Crystal  Space group  Method  E_form [eV atom⁻¹]
LaCdAs2  P21/m  r2SCAN+rVV10  -0.9
CuCsSe3  P-1  r²SCAN  -0.5